{"formula": "otherwise H-terminated Ge(001)-(2×1)", "case": "reaction Si2H5* + H* → SiH2* + SiH4(g) (elimination from an adsorbed fragment; the group's SiH3 leaves with the other site's H, and its Si atom bonds to that site) at neighbouring atoms of two dimers in one row (Ge-Si2H5 and Ge-H), surface supercell of 2.56 nm²", "xc": "r2SCAN+rVV10", "zero-point correction to the activation barrier [eV]": -0.08, "zero-point correction to the reaction energy (to the separated products) [eV]": -0.04}